Simulation summary

Task: estimate the HSE06 result for Cu2 Ge1 Hf1 O4 (P3̄m1).
Answer: calculated band gap 0.0 eV

Q: What does PBEsol give for Al1 Ta1 W1 (P6̄m2)?
A: The calculated band gap is 0.0 eV.

Task: estimate the PBEsol result for Nb1 O4 Ti1 (I4̄m2) (uniaxial ε_[001] = +4.5%, ε⊥ = 0).
Answer: calculated band gap 0.0 eV

Task: estimate the mBJ result for Al1 Ga2 N4 Y1 (I4̄).
Answer: calculated band gap 3.3 eV

Q: What does vdW-DF-cx give for Ag3 Pd1 (Pnnm)?
A: The calculated band gap is 0.0 eV.

Q: What does PBE give for B4 Co1 Fe1 Mo4 (P4/m) (under biaxial strain of +1% in the (110) plane)?
A: The calculated band gap is 0.0 eV.

Q: What does PBE+D3(BJ) give for NaBiSe2 (R-3m)?
A: The calculated band gap is 1.1 eV.

Q: What does LDA give for Co2OS (R-3m) (no spin)?
A: The calculated band gap is 0.0 eV.